DFT results

BEEF-vdW run on lanthanum monogermanide (F-43m) (remark: doubtful) finished: average Fermi velocity = 3.427 10⁵ m/s
DFT-PBEsol run on RuIr (P-3m1), -3% (0001) biaxial strain, out-of-plane dimension fixed finished: average Fermi velocity = 5.560 10⁵ m/s, strain energy per atom = 75.50 meV atom⁻¹, half-trace of the in-plane stress tensor (compression negative) = -31.77 GPa
DFT-PBEsol run on CdZn (Pm-3m) (remark: doubtful) finished: average Fermi velocity = 13.17 10⁵ m/s
DFT-PBEsol run on α-nickel(II) sulfide (remark: doubtful) finished: average Fermi velocity = 3.694 10⁵ m/s